DFT results

crystal, symmetry, system, functional, remark, result
InY3N, Pm-3m, -, r2SCAN+SOC, doubtful, density of states within about 0.2 eV of the Fermi level 0.397 states/eV per atom
RuKO3, R-3, -, MACE-MPA-0 (machine-learned potential), -, elastic constant C44 17.22 GPa; Poisson's ratio (Hill average) 0.332; longitudinal speed of sound in a polycrystal 4.710 km/s; transverse speed of sound in a polycrystal 2.361 km/s; elastic Debye temperature 316.6 K
W4Ge3Si5, Cm, +2.4% biaxial strain in the (010) plane, r²SCAN, -, volume 14.6 Å³/atom
Ca4Cs4AsPSb2, C2, -, r²SCAN, -, density 3.579 g/cm³; mean distance to the nearest neighbour 3.283 Å
AlNiIrCo, Pmmm, -, MS-B86bl, -, net magnetic moment 0.49 μB/atom
AlV3, P6_3/mmc, -, r2SCAN+rVV10, -, formation energy -0.09 eV/atom
Sn3O4 (tritin tetraoxide), P2_1/c, +3% biaxial strain in the (100) plane, r2SCAN+rVV10, -, "energy relative to the unstrained cell 13.71 meV/atom; mean in-plane stress, positive in tension 4.577 GPa"
Co5Ta3, Cmmm, -3.6% uniaxial strain along [010], EAM (force field), doubtful: it relaxed to a cell whose proportions differ from the given one's by over 8%, "energy relative to the unstrained cell 4.879 meV/atom; uniaxial stress, positive in tension -3.298 GPa"
Ca2SbH, P4/nmm, -, LMBJ, -, mean electron effective mass 0.59 m_e
CdZnSe2, P4/mmm, -, N12, -, elastic Debye temperature 252.1 K
Ga3InAs3Sb, P3m1, -, r2SCAN0, doubtful, calculated smallest direct gap 0.822 eV
ZnAgAu2, P4/mmm, -, SevenNet-l3i5 (machine-learned potential), -, volume 17.1 Å³/atom